DFT results

C22H10Cl6 (space group P-1) / r2SCAN+rVV10 / per-atom electron population of the occupied C(2p) states 3.0 / per-atom electron population of the occupied H(1s) states 0.7 / occupied H 1s band centre relative to the VBM -6.15 eV / per-atom electron population of the occupied Cl(3p) states 5.0 / occupied Cl 3p band centre relative to the VBM -4.18 eV
MgIrPtGa (space group F-43m) / r2SCAN / per-atom electron population of the occupied Ga(4p) states 2.5 / Ga 4p-band center vs. E_F (occupied states) -4.88 eV
Ca8AuZn2 (space group Cm) / r2SCAN / per-atom electron population of the occupied Au(5d) states 9.8 / Au 5d-band center vs. E_F (occupied states) -4.86 eV / per-atom electron population of the occupied Zn(3d) states 10 / Zn 3d-band center vs. E_F (occupied states) -7.27 eV
MnPd6In5 (space group Cmmm) / r2SCAN / per-atom electron population of the occupied Mn(3d) states 5.4 / Mn 3d-band center vs. E_F (occupied states) -3.52 eV / per-atom electron population of the occupied Pd(4d) states 9.4 / Pd 4d-band center vs. E_F (occupied states) -3.32 eV / per-atom electron population of the occupied In(5s) states 1.0 / In 5s-band center vs. E_F (occupied states) -6.71 eV
C16H13N3O5 (space group P21) / r2SCAN+rVV10 / per-atom electron population of the occupied N(2p) states 2.2 / occupied N 2p band centre relative to the VBM -7.13 eV
ScAgGe2 (space group P4/mmm) / r2SCAN / per-atom electron population of the occupied Sc(3d) states 2.0 / Sc 3d-band center vs. E_F (occupied states) -2.36 eV / per-atom electron population of the occupied Ag(4d) states 9.8 / Ag 4d-band center vs. E_F (occupied states) -5.36 eV / per-atom electron population of the occupied Ge(4s) states 1.6 / Ge 4s-band center vs. E_F (occupied states) -8.51 eV
Ag2InF6 (space group P21/c) / r2SCAN / per-atom electron population of the occupied F(2p) states 5.6 / F 2p-band center vs. E_F (occupied states) -3.82 eV
Lu13Ni6In (space group R-3m) / r2SCAN / per-atom electron population of the occupied Lu(5d) states 2.2 / Lu 5d-band center vs. E_F (occupied states) -1.79 eV / per-atom electron population of the occupied Lu(4f) states 14 / Lu 4f-band center vs. E_F (occupied states) -4.87 eV / per-atom electron population of the occupied Ni(3d) states 8.9 / Ni 3d-band center vs. E_F (occupied states) -2.06 eV
YIrPO (space group P4/nmm) / r2SCAN / per-atom electron population of the occupied O(2p) states 4.9 / O 2p-band center vs. E_F (occupied states) -4.88 eV
Dy2Al3Si2 (space group C2/m) / r2SCAN / per-atom electron population of the occupied Dy(5d) states 2.5 / Dy 5d-band center vs. E_F (occupied states) -2.49 eV / per-atom electron population of the occupied Al(3p) states 2.0 / Al 3p-band center vs. E_F (occupied states) -3.67 eV / per-atom electron population of the occupied Si(3p) states 2.9 / Si 3p-band center vs. E_F (occupied states) -3.56 eV
MoNi6Cu (space group P4/mmm) / r2SCAN / per-atom electron population of the occupied Mo(4d) states 5.4 / Mo 4d-band center vs. E_F (occupied states) -3.71 eV / per-atom electron population of the occupied Ni(3d) states 8.8 / Ni 3d-band center vs. E_F (occupied states) -2.06 eV / per-atom electron population of the occupied Cu(3d) states 9.8 / Cu 3d-band center vs. E_F (occupied states) -2.73 eV
Na3SrEu2Sb2As (space group Amm2) / r2SCAN+rVV10 / per-atom electron population of the occupied Eu(5d) states 1.4 / per-atom electron population of the occupied Eu(4f) states 7.0 / Eu 4f-band center vs. E_F (occupied states) -0.31 eV / per-atom electron population of the occupied Sb(5s) states 1.6 / Sb 5s-band center vs. E_F (occupied states) -9.19 eV / per-atom electron population of the occupied Sb(5p) states 4.3
Ni5Cu3 (space group Cmmm) / r2SCAN / per-atom electron population of the occupied Ni(3d) states 8.9 / Ni 3d-band center vs. E_F (occupied states) -1.88 eV / per-atom electron population of the occupied Cu(3d) states 9.7 / Cu 3d-band center vs. E_F (occupied states) -3.09 eV
Tl2GaCrO6 (space group C2/m) / r2SCAN / per-atom electron population of the occupied Ga(4p) states 0.7 / Ga 4p-band center vs. E_F (occupied states) -5.13 eV / per-atom electron population of the occupied Cr(3d) states 4.1 / Cr 3d-band center vs. E_F (occupied states) -2.13 eV / per-atom electron population of the occupied O(2p) states 4.9 / O 2p-band center vs. E_F (occupied states) -3.53 eV
ZrCuSn2 (space group P4/nmm) / r2SCAN / per-atom electron population of the occupied Zr(4d) states 3.3 / Zr 4d-band center vs. E_F (occupied states) -2.04 eV / per-atom electron population of the occupied Cu(3d) states 9.7 / Cu 3d-band center vs. E_F (occupied states) -3.30 eV / per-atom electron population of the occupied Sn(5s) states 1.4 / Sn 5s-band center vs. E_F (occupied states) -7.69 eV
Li4InBr5 (space group P3m1) / r2SCAN+rVV10 / per-atom electron population of the occupied In(5s) states 1.8 / occupied In 5s band centre relative to the VBM -2.89 eV / per-atom electron population of the occupied In(5p) states 0.9 / per-atom electron population of the occupied Br(4p) states 5.7 / occupied Br 4p band centre relative to the VBM -2.23 eV
LaAlS3 (space group Pna21) / r2SCAN / per-atom electron population of the occupied La(5d) states 1.6 / per-atom electron population of the occupied La(4f) states 0.2 / occupied La 4f band centre relative to the VBM -1.30 eV / per-atom electron population of the occupied Al(3p) states 1.6 / per-atom electron population of the occupied S(3p) states 4.8 / occupied S 3p band centre relative to the VBM -1.88 eV
Ti6C3O2N (space group C2/m) / r2SCAN / per-atom electron population of the occupied N(2p) states 4.2 / N 2p-band center vs. E_F (occupied states) -5.16 eV
Pd5GaP (space group P4/mmm) / r2SCAN / per-atom electron population of the occupied Pd(4d) states 9.2 / Pd 4d-band center vs. E_F (occupied states) -3.33 eV / per-atom electron population of the occupied Ga(4s) states 1.2 / Ga 4s-band center vs. E_F (occupied states) -6.72 eV / per-atom electron population of the occupied Ga(4p) states 2.0 / Ga 4p-band center vs. E_F (occupied states) -4.02 eV
Sc8P3Te3S (space group R-3m) / r2SCAN / per-atom electron population of the occupied Te(5p) states 4.7 / Te 5p-band center vs. E_F (occupied states) -3.98 eV / per-atom electron population of the occupied S(3p) states 4.8 / S 3p-band center vs. E_F (occupied states) -5.40 eV
PdPtGa (space group Pnma) / r2SCAN / per-atom electron population of the occupied Pd(4d) states 9.3 / Pd 4d-band center vs. E_F (occupied states) -2.99 eV / per-atom electron population of the occupied Pt(5d) states 9.0 / Pt 5d-band center vs. E_F (occupied states) -3.36 eV / per-atom electron population of the occupied Ga(4s) states 1.1 / Ga 4s-band center vs. E_F (occupied states) -7.39 eV
TiNi9As2 (space group P4/mmm) / r2SCAN / per-atom electron population of the occupied As(4p) states 3.7 / As 4p-band center vs. E_F (occupied states) -5.87 eV
Fe2NbAl (space group P4/mmm) / r2SCAN / per-atom electron population of the occupied Fe(3d) states 6.8 / Fe 3d-band center vs. E_F (occupied states) -2.55 eV / per-atom electron population of the occupied Nb(4d) states 4.4 / Nb 4d-band center vs. E_F (occupied states) -2.97 eV / per-atom electron population of the occupied Al(3p) states 2.5 / Al 3p-band center vs. E_F (occupied states) -3.55 eV
Y9C4OI8 (space group Pmmn) / r2SCAN+rVV10 / per-atom electron population of the occupied I(5p) states 5.3 / I 5p-band center vs. E_F (occupied states) -3.99 eV
merwinite (Ca3MgSi2O8) / r2SCAN / per-atom electron population of the occupied Si(3p) states 0.9 / occupied Si 3p band centre relative to the VBM -3.59 eV / per-atom electron population of the occupied O(2p) states 5.3 / occupied O 2p band centre relative to the VBM -2.04 eV
Fr4CuSi2O7 (space group P-1) / r2SCAN / per-atom electron population of the occupied Cu(3d) states 9.3 / occupied Cu 3d band centre relative to the VBM -2.47 eV / per-atom electron population of the occupied Si(3p) states 0.9 / occupied Si 3p band centre relative to the VBM -4.75 eV / per-atom electron population of the occupied O(2p) states 5.2 / occupied O 2p band centre relative to the VBM -3.02 eV
La6FeRh2 (space group P21/c) / r2SCAN / per-atom electron population of the occupied La(5d) states 2.2 / La 5d-band center vs. E_F (occupied states) -1.65 eV / per-atom electron population of the occupied La(4f) states 0.2 / La 4f-band center vs. E_F (occupied states) -1.58 eV / per-atom electron population of the occupied Fe(3d) states 7.0 / Fe 3d-band center vs. E_F (occupied states) -1.36 eV
La2NiPt4Si3 (space group P-4m2) / r2SCAN / per-atom electron population of the occupied Pt(5d) states 8.9 / Pt 5d-band center vs. E_F (occupied states) -4.06 eV / per-atom electron population of the occupied Si(3p) states 2.9 / Si 3p-band center vs. E_F (occupied states) -3.93 eV
Mg2GaBi (space group P4/mmm) / r2SCAN / per-atom electron population of the occupied Bi(6p) states 4.0 / Bi 6p-band center vs. E_F (occupied states) -3.32 eV
MnAu4Zn7 (space group P-1) / r2SCAN / per-atom electron population of the occupied Mn(3d) states 5.7 / Mn 3d-band center vs. E_F (occupied states) -3.21 eV / per-atom electron population of the occupied Au(5d) states 9.8 / Au 5d-band center vs. E_F (occupied states) -5.21 eV / per-atom electron population of the occupied Zn(3d) states 10 / Zn 3d-band center vs. E_F (occupied states) -7.80 eV
La3Y2Bi3 (space group P63/mcm) / r2SCAN+rVV10 / per-atom electron population of the occupied La(5d) states 2.2 / La 5d-band center vs. E_F (occupied states) -1.64 eV / per-atom electron population of the occupied La(4f) states 0.1 / La 4f-band center vs. E_F (occupied states) -1.61 eV / per-atom electron population of the occupied Y(4d) states 2.1 / Y 4d-band center vs. E_F (occupied states) -1.76 eV
Sc4W2Ga3C3 (space group C2/c) / r2SCAN / per-atom electron population of the occupied Sc(3d) states 1.8 / Sc 3d-band center vs. E_F (occupied states) -2.43 eV / per-atom electron population of the occupied W(5d) states 4.8 / W 5d-band center vs. E_F (occupied states) -3.26 eV / per-atom electron population of the occupied Ga(4s) states 1.2 / Ga 4s-band center vs. E_F (occupied states) -6.22 eV